a test of r2SCAN+U's magnetic order (no splitting calculated) run on CuCl2 (space group I41/a) (remark: not an altermagnet) finished: HSE06-calculated average altermagnetic (AM) splitting of opposite-spin bands = 0.000 eV
a test of r2SCAN+U's magnetic order (no splitting calculated) run on CuMnTeO4F2 (space group Pna21) (remark: not an altermagnet) finished: HSE06-calculated average altermagnetic (AM) splitting of opposite-spin bands = 0.000 eV
HSE06 hybrid DFT run on monoclinic LiFeV₂O₇ (space group Cc) finished: HSE06-calculated average altermagnetic (AM) splitting of opposite-spin bands = 0.034 eV
HSE06 hybrid DFT run on monoclinic Fe₃O₄ (space group Cc) finished: HSE06-calculated average altermagnetic (AM) splitting of opposite-spin bands = 0.026 eV
a study of an altermagnet's splitting in HSE06 (with r2SCAN's k-mesh correction) run on monoclinic Co₂O(PO₄) (space group C2/c) (remark: from a coarse k-mesh) finished: HSE06-calculated average altermagnetic (AM) splitting of opposite-spin bands = 0.078 eV
a study of an altermagnet's splitting in HSE06 (with r2SCAN+U's k-mesh correction) run on orthorhombic Cu₂As₂O₇ (space group Fdd2) (remark: from a coarse k-mesh) finished: HSE06-calculated average altermagnetic (AM) splitting of opposite-spin bands = 0.017 eV
HSE06 hybrid DFT run on monoclinic Fe₂VO₅ (space group Cc) finished: HSE06-calculated average altermagnetic (AM) splitting of opposite-spin bands = 0.048 eV
HSE06 hybrid DFT run on monoclinic MnFeF₆ (space group C2/c) finished: HSE06-calculated average altermagnetic (AM) splitting of opposite-spin bands = 0.129 eV
a test of r2SCAN+U's magnetic order (no splitting calculated) run on Li5CoO4 (space group Aea2) (remark: not an altermagnet) finished: HSE06-calculated average altermagnetic (AM) splitting of opposite-spin bands = 0.000 eV
HSE06 hybrid DFT run on SrMnO2 (space group Pna21) finished: HSE06-calculated average altermagnetic (AM) splitting of opposite-spin bands = 0.008 eV
a test of r2SCAN's magnetic order (no splitting calculated) run on tetragonal BaCrO₃ (space group P4/mbm) (remark: not an altermagnet) finished: HSE06-calculated average altermagnetic (AM) splitting of opposite-spin bands = 0.000 eV
HSE06 hybrid DFT run on tetragonal Cu₂Ni₅O₈ (space group P4/mnc) finished: HSE06-calculated average altermagnetic (AM) splitting of opposite-spin bands = 0.020 eV
a study of an altermagnet's splitting in HSE06 (with r2SCAN's k-mesh correction) run on orthorhombic ZnCoO₂ (space group Pna2₁) (remark: from a coarse k-mesh) finished: HSE06-calculated average altermagnetic (AM) splitting of opposite-spin bands = 0.007 eV
HSE06 hybrid DFT run on tetragonal PaMoO₄ (space group I4₁md) finished: HSE06-calculated average altermagnetic (AM) splitting of opposite-spin bands = 0.061 eV
HSE06 hybrid DFT run on LiNbO3-type FeScO₃ finished: HSE06-calculated average altermagnetic (AM) splitting of opposite-spin bands = 0.033 eV
HSE06 hybrid DFT run on tetragonal Sr₂N₂Se (space group I4₁/amd) finished: HSE06-calculated average altermagnetic (AM) splitting of opposite-spin bands = 0.056 eV